Relaxed structures from a DFT study of these cases:
- C on Ga's site with added H near the interface of Al2O3 on cation-terminated In0.5Ga0.5As(001)
- C on Ga's site near the interface of Al2O3 on cation-terminated In0.5Ga0.5As(001)

They can include metastable forms and reference structures, such as a clean host or a free molecule. Learned potentials proposed many of the starting structures, and made any amorphous part.

A periodic cell (Al58As48CGa27H2In28O98, charge +2, net moment 1 μB), relaxed in r2SCAN:
262
Lattice="11.849 0 0 0 11.7451 0 0.4268 0.5867 31.418" pbc="T T T"
In 0.47 0.129 0.04
In 6.533 5.635 0.006
Ga 9.104 3.142 0.094
O 7.887 10.607 0.13
Ga 2.654 3.319 0.232
In 11.44 6.618 0.261
In 6.143 0.07 0.454
Ga 8.985 9.29 0.843
Ga 2.922 9.18 0.855
As 4.394 4.746 1.532
As 7.669 1.811 1.676
As 10.276 4.723 1.665
As 1.699 1.668 1.832
As 1.564 7.472 1.839
As 7.553 7.471 1.752
As 10.563 10.79 1.895
As 4.442 10.633 2.019
In 0.07 3.229 3.124
In 5.948 3.277 3.088
Ga 3.124 6.088 3.212
Ga 9.042 0.37 3.255
Ga 8.908 6.082 3.254
In 6.023 8.964 3.292
In 0.1 9.123 3.324
Ga 3.028 0.353 3.407
As 4.489 1.801 4.735
As 10.348 1.85 4.742
As 1.715 4.629 4.662
As 7.558 4.629 4.713
As 10.322 7.576 4.695
As 7.659 10.528 4.659
As 4.366 7.597 4.76
As 1.716 10.543 4.811
In 0.118 6.128 6.148
In 6.056 0.243 6.165
In 11.931 0.317 6.193
Ga 3.075 3.213 6.197
Ga 8.959 3.241 6.225
In 6.012 6.137 6.2
Ga 8.986 9.062 6.179
Ga 3.054 9.084 6.268
As 10.349 10.542 7.634
As 1.728 1.739 7.68
As 7.633 1.717 7.664
As 4.43 4.667 7.676
As 10.358 4.702 7.678
As 1.685 7.589 7.679
As 7.628 7.592 7.679
As 4.443 10.557 7.688
Ga 9.002 0.251 9.125
In 6.044 3.199 9.139
In 11.966 3.218 9.137
Ga 3.067 6.13 9.135
In 11.92 9.072 9.13
Ga 3.077 0.271 9.187
Ga 9.002 6.146 9.197
In 6.012 9.055 9.152
As 4.487 1.736 10.645
As 10.388 1.705 10.587
As 1.705 4.697 10.611
As 4.44 7.551 10.619
As 1.65 10.538 10.619
As 7.635 10.526 10.584
As 7.661 4.608 10.66
As 10.357 7.644 10.676
Ga 3.098 3.241 12.044
Ga 3.011 9.017 12.015
In 6.124 0.265 12.111
In 11.93 0.276 12.15
Ga 9.077 3.129 12.126
In 6.073 6.112 12.119
In 11.969 6.151 12.123
Ga 8.936 9.106 12.136
As 4.433 10.472 13.375
As 1.715 1.82 13.497
As 4.499 4.603 13.566
As 10.395 4.64 13.576
As 7.681 7.558 13.61
As 1.655 7.668 13.605
As 7.854 1.554 13.718
As 10.172 10.691 13.694
Ga 3.117 11.996 14.739
In 6.106 9.202 14.916
C 9.022 11.968 14.862
Ga 3.082 6.116 14.961
In 6.092 3.117 15.112
In 11.896 3.121 15.093
Ga 9.068 6.067 15.108
In 11.758 9.039 15.136
As 7.736 10.967 16.111
As 10.191 1.295 16.226
As 1.648 10.701 16.19
As 4.504 1.442 16.361
As 4.551 7.609 16.368
As 1.745 4.669 16.465
As 7.717 4.551 16.595
As 10.4 7.436 16.733
Ga 2.935 9.064 17.421
Ga 8.829 9.209 17.45
Ga 3.053 2.908 17.635
In 6.458 6.497 17.793
Ga 8.899 2.639 17.858
In 0.465 0.419 18.019
O 1.542 8.026 18.128
O 7.346 8.316 18.25
In 0.583 6.182 18.321
In 6.034 0.507 18.358
O 1.56 2.14 18.549
H 10.031 3.285 18.705
O 7.844 1.487 18.92
O 4.328 3.362 18.918
O 2.812 10.054 19.074
O 8.755 10.239 19.073
O 3.341 6.047 19.492
O 4.261 0.758 19.607
Al 1.357 8.99 19.582
O 5.745 10.362 19.598
Al 7.233 9.368 19.701
O 0.725 4.641 19.769
Al 4.571 4.876 19.76
O 6.057 5.888 19.76
O 11.516 9.387 19.805
O 11.639 11.827 19.923
Al 1.139 2.967 20.065
Al 10.194 10.69 20.113
Al 4.022 10.836 20.139
O 11.84 7.004 20.448
Al 4.362 2.29 20.594
Al 8.025 1.506 20.751
O 11.463 2.538 20.822
O 6.276 2.229 20.863
O 2.295 8.353 20.934
Al 3.11 6.838 20.992
O 9.58 0.519 21.112
O 2.601 2.961 21.068
O 7.203 8.257 21.12
O 4.76 4.059 21.347
Al 0.471 5.548 21.251
Al 6.212 6.756 21.342
Al 11.023 8.376 21.313
O 9.595 9.559 21.36
O 8.579 3.137 21.458
Al 11.422 0.893 21.653
O 3.213 10.646 21.788
Al 10.301 3.327 21.945
Al 6.713 3.719 21.885
O 7.347 11.953 21.907
O 2.137 5.689 21.985
O 4.568 6.957 21.967
O 4.311 1.232 22.176
O 10.967 4.949 22.225
O 6.94 5.468 22.325
O 1.261 0.949 22.377
Al 3.07 4.108 22.431
O 9.914 7.424 22.44
Al 8.507 8.583 22.455
O 0.356 9.087 22.495
Al 2.175 9.273 22.46
Al 5.99 1.106 22.615
Al 8.984 11.525 22.807
Al 2.881 12.123 22.824
O 10.868 11.46 23.017
O 11.017 2.331 23.234
O 6.537 2.719 23.332
Al 10.285 6.073 23.487
O 1.613 3.771 23.595
O 2.898 8.121 23.623
O 8.564 9.983 23.638
O 4.176 4.768 23.681
Al 1.061 2.081 23.792
Al 3.821 6.579 23.803
O 7.612 7.71 23.781
Al 11.821 10.247 23.804
O 8.839 1.199 23.942
Al 7.275 6.011 24.022
O 1.812 10.358 24.05
O 8.958 5.195 24.216
O 6.178 0.486 24.373
O 2.805 1.308 24.357
O 11.771 6.389 24.425
Al 7.333 1.811 24.601
Al 1.195 5.131 24.724
O 5.306 6.827 24.716
Al 10.321 1.697 24.895
Al 2.421 9.005 25.089
Al 8.187 8.955 25.069
O 12.1 1.468 25.226
Al 5.052 4.656 25.232
O 6.811 4.796 25.226
O 2.65 5.958 25.242
O 11.033 9.57 25.221
O 6.37 9.559 25.374
O 9.478 7.57 25.522
Al 8.548 4.162 25.695
Al 11.422 7.79 25.692
O 10.249 3.376 25.769
Al 6.089 11.238 25.847
Al 3.706 1.471 25.881
Al 5.412 8.173 25.883
O 4.645 3.032 25.958
O 7.838 2.541 26.07
O 1.262 8.335 26.203
O 3.746 8.77 26.208
O 9.757 0.512 26.261
O 1.048 4.322 26.302
O 4.582 11.81 26.536
O 8.604 9.707 26.676
Al 10.295 10.519 26.688
Al 0.75 1.062 26.834
O 4.55 5.367 26.896
Al 2.636 5.118 27.015
O 11.149 6.589 27.038
Al 9.383 6.666 27.036
O 2.405 1.5 27.121
Al 11.429 3.681 27.081
O 6.582 7.485 27.075
O 12.103 11.188 27.053
O 8.737 5.052 27.244
O 6.956 12.061 27.202
Al 8.469 1.284 27.358
Al 2.614 8.11 27.59
Al 4.875 3.671 27.731
O 11.565 2.086 27.867
O 1.931 6.467 27.974
Al 7.64 8.849 28.021
Al 5.612 6.341 28.119
O 3.12 3.821 28.206
O 10.827 9.463 28.204
Al 12.118 6.223 28.433
O 4.178 7.572 28.403
O 6.065 9.725 28.438
Al 5.424 12.109 28.352
O 4.927 2.099 28.468
O 8.838 2.671 28.537
O 6.287 4.621 28.47
O 8.872 7.474 28.453
Al 12.216 10.429 28.611
Al 8.034 4.225 28.71
O 11.757 4.512 28.68
O 1.964 9.537 28.687
Al 3.094 1.963 28.751
O 9.239 12.052 28.809
O 3.718 11.912 29.149
Al 10.546 1.437 29.212
Al 5.202 8.576 29.426
Al 9.997 8.483 29.451
O 8.44 9.504 29.519
O 6.191 7.12 29.746
O 11.44 7.193 29.674
O 11.751 11.79 29.714
Al 3.027 10.482 29.761
Al 8.081 11.163 29.781
O 6.526 12.036 29.835
O 1.74 2.152 29.927
Al 0.642 3.552 30.01
O 8.334 4.748 30.438
O 10.898 2.69 30.571
O 4.185 9.389 30.587
H 4.15 3.295 30.694
O 1.48 4.66 31.083
O 10.463 8.819 31.18
O 2.143 10.787 31.256

A periodic cell (Al58As48CGa27H2In28O98, charge +3), relaxed in r2SCAN:
262
Lattice="11.849 0 0 0 11.7451 0 0.4268 0.5867 31.418" pbc="T T T"
In 0.46 0.14 0.021
Ga 9.103 3.148 0.088
O 7.876 10.615 0.125
Ga 2.636 3.324 0.214
In 11.443 6.628 0.25
In 6.134 0.08 0.443
Ga 8.978 9.298 0.826
Ga 2.919 9.192 0.851
As 4.382 4.753 1.526
As 7.662 1.818 1.674
As 10.273 4.738 1.661
As 7.549 7.479 1.746
As 1.691 1.677 1.833
As 1.561 7.483 1.84
As 10.555 10.803 1.889
As 4.437 10.648 2.018
In 0.061 3.247 3.118
In 5.942 3.292 3.082
Ga 3.115 6.096 3.213
Ga 9.033 0.384 3.251
Ga 8.904 6.098 3.252
In 6.02 8.978 3.283
In 0.093 9.139 3.317
Ga 3.021 0.365 3.406
As 4.491 1.808 4.73
As 10.35 1.855 4.736
As 1.716 4.629 4.661
As 7.562 4.634 4.709
As 10.326 7.585 4.692
As 7.664 10.533 4.652
As 4.369 7.603 4.752
As 1.72 10.544 4.809
In 0.114 6.136 6.147
In 6.058 0.256 6.161
In 11.93 0.326 6.192
Ga 3.076 3.218 6.201
Ga 8.958 3.249 6.228
In 6.011 6.148 6.199
Ga 8.986 9.074 6.18
Ga 3.055 9.091 6.272
As 10.362 10.54 7.632
As 1.742 1.731 7.678
As 7.647 1.712 7.662
As 4.443 4.664 7.673
As 10.368 4.697 7.675
As 1.699 7.581 7.674
As 7.641 7.587 7.674
As 4.458 10.556 7.68
Ga 9.012 0.251 9.133
In 0.123 3.215 9.139
In 6.052 3.199 9.143
Ga 3.076 6.13 9.142
In 11.926 9.069 9.13
Ga 3.089 0.269 9.193
Ga 9.009 6.145 9.203
In 6.018 9.055 9.154
As 4.506 1.725 10.644
As 10.407 1.696 10.588
As 1.723 4.684 10.608
As 4.459 7.542 10.619
As 1.67 10.525 10.611
As 7.652 10.512 10.58
As 7.679 4.596 10.658
As 10.374 7.631 10.673
Ga 3.023 9.01 12.022
In 6.138 0.255 12.118
Ga 9.093 3.12 12.134
Ga 3.113 3.234 12.052
In 6.087 6.104 12.127
In 11.983 6.139 12.129
Ga 8.951 9.099 12.142
In 11.948 0.265 12.153
As 4.452 10.458 13.376
As 1.733 1.808 13.496
As 4.519 4.59 13.569
As 10.413 4.627 13.579
As 7.703 7.544 13.608
As 1.67 7.656 13.605
As 7.871 1.543 13.715
As 10.194 10.677 13.688
Ga 3.139 11.988 14.748
In 6.122 9.191 14.929
C 9.038 11.954 14.851
Ga 3.098 6.107 14.966
In 6.114 3.111 15.122
In 11.899 3.096 15.107
Ga 9.088 6.06 15.122
In 11.768 9.025 15.145
As 7.752 10.964 16.101
As 10.205 1.264 16.227
As 1.662 10.693 16.184
As 4.524 1.437 16.366
As 4.562 7.599 16.373
As 1.757 4.652 16.454
As 7.739 4.543 16.601
As 10.414 7.429 16.744
Ga 2.944 9.059 17.429
Ga 8.836 9.208 17.458
Ga 3.06 2.898 17.642
In 6.472 6.489 17.801
Ga 8.916 2.615 17.861
In 0.505 0.389 18.045
O 1.545 8.023 18.122
O 7.346 8.318 18.246
In 0.622 6.167 18.328
In 6.021 0.524 18.396
O 1.565 2.136 18.551
H 10.05 3.262 18.703
O 7.848 1.476 18.92
O 4.331 3.36 18.918
O 2.8 10.055 19.073
O 8.751 10.242 19.072
O 3.326 6.041 19.492
O 4.239 0.759 19.611
Al 1.346 8.975 19.584
O 5.739 10.368 19.597
Al 7.228 9.371 19.701
O 0.723 4.636 19.773
Al 4.564 4.875 19.762
O 6.048 5.89 19.759
O 11.507 9.385 19.793
O 11.64 11.825 19.932
Al 1.136 2.961 20.071
Al 10.19 10.692 20.116
Al 4.01 10.834 20.145
O 11.855 7.01 20.445
Al 4.354 2.29 20.604
Al 8.024 1.504 20.756
O 11.457 2.537 20.82
O 6.271 2.223 20.852
O 2.3 8.354 20.932
Al 3.107 6.836 20.994
O 9.578 0.518 21.114
O 2.599 2.961 21.072
O 7.198 8.258 21.116
O 4.758 4.056 21.347
Al 0.469 5.548 21.254
Al 6.209 6.757 21.344
Al 11.018 8.375 21.31
O 9.592 9.558 21.358
O 8.574 3.136 21.453
Al 11.416 0.898 21.665
O 3.207 10.646 21.79
Al 10.295 3.329 21.942
Al 6.708 3.715 21.88
O 7.343 11.95 21.906
O 2.134 5.689 21.987
O 4.565 6.955 21.966
O 4.307 1.227 22.179
O 10.963 4.95 22.221
O 6.938 5.465 22.32
O 1.257 0.951 22.38
Al 3.065 4.108 22.437
O 9.91 7.422 22.433
Al 8.502 8.582 22.453
O 0.352 9.09 22.488
Al 2.171 9.272 22.459
Al 5.986 1.099 22.62
Al 8.978 11.524 22.812
Al 2.875 12.12 22.83
O 10.861 11.461 23.023
O 11.01 2.327 23.228
O 6.532 2.715 23.327
Al 10.282 6.074 23.485
O 1.606 3.773 23.597
O 2.892 8.121 23.623
O 8.558 9.981 23.637
O 4.171 4.769 23.682
Al 1.061 2.082 23.795
Al 3.815 6.579 23.804
O 7.604 7.707 23.776
Al 11.817 10.246 23.802
O 8.831 1.201 23.943
Al 7.277 6.006 24.016
O 1.808 10.36 24.048
O 8.956 5.192 24.211
O 6.172 0.486 24.376
O 2.8 1.312 24.359
O 11.767 6.391 24.423
Al 7.325 1.814 24.602
Al 1.191 5.134 24.725
O 5.297 6.823 24.722
Al 10.316 1.696 24.891
Al 2.416 9.006 25.089
Al 8.179 8.953 25.067
O 12.094 1.474 25.227
Al 5.048 4.667 25.233
O 6.809 4.797 25.223
O 2.646 5.958 25.245
O 11.028 9.569 25.219
O 6.363 9.558 25.375
O 9.469 7.569 25.517
Al 8.544 4.161 25.692
Al 11.417 7.792 25.689
O 10.242 3.374 25.765
Al 6.081 11.237 25.848
Al 3.701 1.478 25.882
Al 5.405 8.173 25.883
O 4.639 3.04 25.961
O 7.831 2.542 26.075
O 1.256 8.338 26.204
O 3.74 8.774 26.21
O 9.752 0.512 26.259
O 1.042 4.326 26.304
O 4.576 11.816 26.541
O 8.598 9.706 26.676
Al 10.289 10.519 26.684
Al 0.744 1.066 26.834
O 4.545 5.372 26.902
Al 2.63 5.122 27.016
O 11.141 6.593 27.035
Al 9.376 6.668 27.033
O 2.399 1.506 27.122
Al 11.422 3.684 27.076
O 6.574 7.489 27.079
O 12.096 11.192 27.05
O 8.736 5.051 27.242
O 6.948 12.061 27.203
Al 8.462 1.28 27.351
Al 2.607 8.114 27.59
Al 4.871 3.676 27.731
O 11.563 2.094 27.87
O 1.925 6.47 27.976
Al 7.636 8.848 28.02
Al 5.605 6.344 28.121
O 3.113 3.826 28.212
O 10.82 9.466 28.203
Al 5.413 12.116 28.347
Al 12.111 6.227 28.427
O 4.17 7.579 28.408
O 6.067 9.731 28.448
O 4.921 2.106 28.472
O 8.85 2.669 28.542
O 6.287 4.623 28.474
O 8.866 7.473 28.453
Al 12.206 10.436 28.608
Al 3.088 1.969 28.747
Al 8.033 4.223 28.705
O 11.745 4.518 28.678
O 1.954 9.542 28.69
O 9.226 12.049 28.804
Al 10.518 1.454 29.201
O 3.709 11.919 29.151
Al 9.993 8.484 29.446
Al 5.196 8.582 29.427
O 8.436 9.501 29.527
O 6.182 7.124 29.75
O 11.434 7.195 29.672
O 11.736 11.8 29.71
Al 3.018 10.488 29.758
Al 8.065 11.16 29.772
O 6.515 12.043 29.833
O 1.741 2.166 29.937
Al 0.631 3.558 30.001
O 8.331 4.749 30.436
O 10.892 2.696 30.574
O 4.179 9.398 30.589
H 4.155 3.314 30.696
O 1.462 4.667 31.085
O 10.465 8.825 31.178
O 2.136 10.797 31.259
In 6.96 6.221 31.412

A periodic cell (Al58As48CGa27H2In28O98, net moment 1 μB), relaxed in r2SCAN:
262
Lattice="11.849 0 0 0 11.7451 0 0.4268 0.5867 31.418" pbc="T T T"
In 6.531 5.639 0.023
In 0.479 0.116 0.068
Ga 9.102 3.138 0.099
O 7.894 10.6 0.132
Ga 2.675 3.315 0.251
In 11.433 6.614 0.274
In 6.148 0.064 0.463
Ga 2.925 9.171 0.863
Ga 8.987 9.281 0.861
As 4.401 4.741 1.534
As 7.668 1.812 1.671
As 10.274 4.711 1.667
As 1.701 1.669 1.838
As 1.562 7.469 1.836
As 7.551 7.47 1.761
As 10.567 10.779 1.901
As 4.444 10.626 2.017
In 0.07 3.221 3.138
In 5.947 3.269 3.099
Ga 9.042 0.366 3.248
Ga 3.121 6.084 3.208
Ga 8.905 6.073 3.258
In 6.02 8.964 3.307
In 0.104 9.113 3.337
Ga 3.029 0.346 3.409
As 4.487 1.792 4.739
As 10.337 1.84 4.739
As 1.712 4.632 4.659
As 7.549 4.628 4.717
As 10.321 7.564 4.697
As 7.658 10.536 4.654
As 4.359 7.588 4.757
As 1.712 10.545 4.814
In 6.055 0.237 6.169
In 11.919 0.308 6.193
Ga 3.065 3.209 6.185
Ga 8.952 3.229 6.217
In 0.116 6.119 6.151
In 6.005 6.134 6.201
Ga 8.982 9.062 6.162
Ga 3.052 9.078 6.258
As 10.338 10.533 7.638
As 1.703 1.747 7.668
As 7.624 1.717 7.67
As 4.416 4.661 7.67
As 10.348 4.688 7.668
As 1.676 7.593 7.676
As 7.614 7.614 7.662
As 4.439 10.548 7.684
Ga 8.991 0.242 9.126
Ga 3.055 0.269 9.149
In 6.028 3.198 9.135
In 11.937 3.2 9.14
Ga 3.055 6.125 9.119
In 11.915 9.067 9.132
Ga 8.991 6.155 9.152
In 6.018 9.067 9.155
As 4.447 1.73 10.614
As 10.359 1.697 10.606
As 7.646 4.643 10.621
As 1.678 4.698 10.595
As 4.432 7.553 10.602
As 1.644 10.546 10.609
As 7.625 10.539 10.609
As 10.34 7.629 10.66
Ga 3.068 3.232 12.013
Ga 3.011 9.02 11.992
In 6.11 0.322 12.103
Ga 8.993 3.13 12.105
In 6.061 6.116 12.099
In 11.948 6.141 12.114
Ga 8.956 9.105 12.135
In 11.901 0.243 12.155
As 4.432 10.482 13.358
As 1.699 1.801 13.485
As 4.462 4.613 13.528
As 10.372 4.614 13.562
As 7.677 7.554 13.603
As 1.663 7.651 13.578
As 7.811 1.593 13.702
As 10.19 10.644 13.722
Ga 3.1 11.978 14.734
Ga 3.073 6.109 14.927
In 6.1 9.201 14.896
C 9.053 11.936 14.915
In 6.059 3.115 15.011
In 11.893 3.109 15.08
Ga 9.05 6.039 15.089
In 11.777 9.009 15.089
As 7.731 10.93 16.139
As 1.63 10.686 16.196
As 10.219 1.298 16.27
As 4.506 1.445 16.332
As 4.547 7.598 16.351
As 1.749 4.662 16.456
As 7.674 4.521 16.555
As 10.4 7.42 16.706
Ga 2.932 9.051 17.402
Ga 8.825 9.172 17.447
Ga 3.065 2.897 17.616
In 6.452 6.474 17.768
Ga 8.894 2.664 17.859
In 0.421 0.455 17.988
O 1.555 7.998 18.138
In 6.072 0.445 18.278
In 0.539 6.174 18.282
O 7.366 8.265 18.276
O 1.589 2.126 18.557
H 9.938 3.38 18.765
O 7.85 1.477 18.914
O 4.338 3.347 18.92
O 2.83 10.031 19.075
O 8.771 10.202 19.086
O 3.376 6.039 19.493
O 4.313 0.734 19.597
Al 1.374 8.981 19.573
O 5.755 10.314 19.61
Al 7.244 9.336 19.7
O 0.745 4.636 19.76
Al 4.595 4.861 19.753
O 6.084 5.866 19.761
O 11.529 9.362 19.812
O 11.667 11.794 19.931
Al 1.163 2.963 20.055
Al 10.212 10.665 20.105
Al 4.048 10.817 20.123
O 11.836 6.987 20.461
Al 4.387 2.274 20.566
Al 8.038 1.494 20.732
O 11.489 2.521 20.822
O 6.297 2.224 20.874
O 2.3 8.34 20.938
Al 3.127 6.83 20.983
O 9.598 0.51 21.105
O 2.619 2.948 21.069
O 7.224 8.239 21.136
Al 0.49 5.534 21.239
O 4.778 4.051 21.346
Al 6.227 6.74 21.333
Al 11.038 8.362 21.318
O 9.619 9.557 21.38
O 8.598 3.124 21.461
Al 11.448 0.863 21.62
O 3.227 10.64 21.787
Al 10.322 3.307 21.937
Al 6.734 3.712 21.882
O 7.367 11.947 21.905
O 2.157 5.68 21.983
O 4.584 6.952 21.967
O 4.329 1.232 22.168
O 10.987 4.932 22.22
O 6.958 5.462 22.329
O 1.275 0.938 22.376
Al 3.095 4.096 22.42
O 9.924 7.412 22.449
Al 8.521 8.575 22.461
O 0.368 9.073 22.505
Al 2.188 9.268 22.457
Al 6.011 1.11 22.597
Al 9.004 11.514 22.794
Al 2.902 12.126 22.808
O 10.888 11.457 23.015
O 11.034 2.339 23.248
O 6.556 2.718 23.335
Al 10.305 6.052 23.476
O 1.633 3.76 23.594
O 2.91 8.115 23.622
O 8.575 9.979 23.643
O 4.191 4.763 23.679
Al 1.066 2.073 23.783
Al 3.834 6.572 23.789
O 7.627 7.704 23.794
Al 11.833 10.24 23.804
O 8.861 1.185 23.939
Al 7.296 6.003 24.022
O 1.819 10.346 24.057
O 8.975 5.189 24.221
O 6.194 0.481 24.365
O 2.821 1.298 24.351
O 11.781 6.375 24.428
Al 7.355 1.798 24.589
Al 1.209 5.118 24.718
O 5.31 6.824 24.717
Al 10.336 1.692 24.894
Al 2.428 8.993 25.087
Al 8.198 8.952 25.072
O 12.115 1.457 25.225
Al 5.063 4.66 25.23
O 6.824 4.798 25.23
O 2.659 5.949 25.238
O 11.044 9.565 25.223
O 6.377 9.556 25.374
O 9.491 7.57 25.534
Al 8.559 4.155 25.7
Al 11.428 7.78 25.693
O 10.26 3.37 25.778
Al 6.103 11.238 25.841
Al 3.719 1.469 25.875
Al 5.42 8.17 25.881
O 4.653 3.033 25.954
O 7.852 2.534 26.057
O 1.269 8.324 26.203
O 3.752 8.764 26.209
O 9.769 0.507 26.265
O 1.059 4.312 26.3
O 4.596 11.808 26.529
O 8.612 9.707 26.675
Al 10.306 10.514 26.688
Al 0.765 1.053 26.833
O 4.556 5.367 26.894
Al 2.644 5.112 27.012
O 11.159 6.578 27.043
Al 9.393 6.663 27.044
O 2.419 1.495 27.116
Al 11.443 3.672 27.086
O 6.588 7.482 27.073
O 12.118 11.18 27.055
O 8.74 5.053 27.246
O 6.97 12.057 27.198
Al 8.481 1.287 27.362
Al 2.623 8.103 27.591
Al 4.882 3.667 27.728
O 11.573 2.073 27.863
O 1.938 6.46 27.972
Al 7.644 8.851 28.02
Al 5.618 6.34 28.122
O 3.129 3.815 28.201
O 10.836 9.458 28.203
Al 12.127 6.215 28.442
O 4.184 7.565 28.404
O 6.064 9.72 28.428
Al 5.438 12.102 28.352
O 4.937 2.093 28.459
O 8.812 2.675 28.528
O 6.287 4.622 28.469
O 8.878 7.475 28.454
Al 12.229 10.418 28.613
Al 8.031 4.229 28.717
O 11.772 4.501 28.682
O 1.977 9.529 28.685
Al 3.104 1.957 28.752
O 9.257 12.059 28.817
O 3.731 11.903 29.141
Al 10.588 1.409 29.226
Al 5.209 8.572 29.427
Al 10.001 8.483 29.454
O 8.447 9.513 29.506
O 6.202 7.12 29.743
O 11.449 7.192 29.676
O 11.772 11.772 29.719
Al 3.039 10.477 29.764
Al 8.097 11.169 29.79
O 6.537 12.031 29.833
O 1.739 2.134 29.912
Al 0.656 3.541 30.019
O 8.339 4.754 30.435
O 10.907 2.68 30.564
O 4.194 9.383 30.585
H 4.14 3.26 30.693
O 1.505 4.653 31.071
O 10.459 8.816 31.178
O 2.152 10.78 31.251
